[DFT (PBE)] PbCdSSe (space group R3m), neutral Se-on-S antisite, 28-atom cell: mean outward shift of the defect site's first shell of neighbours = 0.059 Å, largest shift of a host atom = 0.076 Å
[DFT (PBEsol)] ordered AuGa1.75Al0.25 (space group Amm2), neutral gold vacancy (next to 2 Al and 6 Ga), supercell of 24 atoms: mean outward shift of the defect site's first shell of neighbours = -0.193 Å, largest shift of a host atom = 0.303 Å
[DFT (PBEsol)] SiO2 (space group P1), neutral silicon vacancy (site 3 of 4), supercell of 24 atoms: mean outward shift of the defect site's first shell of neighbours = -0.093 Å, largest shift of a host atom = 0.795 Å
[DFT (PBE)] CoAl3 (space group P4/mmm), neutral aluminum vacancy (13-fold site), supercell of 32 atoms: mean outward shift of the defect site's first shell of neighbours = -0.028 Å, largest shift of a host atom = 0.076 Å
[DFT (PBE)] B2 TiRu, neutral titanium vacancy, supercell of 32 atoms: mean outward shift of the defect site's first shell of neighbours = 0.023 Å, largest shift of a host atom = 0.080 Å
[r2SCAN meta-GGA] L12 Cu3Au (space group Pm-3m), neutral gold vacancy, supercell of 32 atoms: mean outward shift of the defect site's first shell of neighbours = -0.076 Å, largest shift of a host atom = 0.076 Å
[DFT (PBEsol)] Ga5AlP2As4 (space group R3), neutral arsenic vacancy (next to 1 Al and 3 Ga), supercell of 24 atoms: mean outward shift of the defect site's first shell of neighbours = -0.311 Å, largest shift of a host atom = 0.504 Å
[DFT (PBE)] Ti4Al2CN (space group P-3m1), neutral nitrogen vacancy, supercell of 32 atoms: mean outward shift of the defect site's first shell of neighbours = 0.059 Å, largest shift of a host atom = 0.061 Å